First-principles data

intermetallic TiVRhPt in No. 47 | r2SCAN+SOC (remark: doubtful: it includes the strain energy of another functional's geometry) | mixing energy relative to V2RhPt and Ti2RhPt in the P4/mmm structure 27.21 meV atom⁻¹